## Ir/Ir(2 ML)/Rh(111) (single adatom, pseudomorphic film)
GGA-PBEsol results
remark: functionals disagree on its spin; the added element's arrangement is assumed
distance to the closest Ir atom at the transition state for the easiest surface hop: 2.40 angstrom
hTS of the easiest hop (zero at the clean surface's outermost atom): 1.94 angstrom
net atomic charge from Bader analysis at the saddle of the easiest hop: -0.05 e
unsigned Hirshfeld spin moment of the adatom in the transition state for the easiest hop: 0.00 μ_B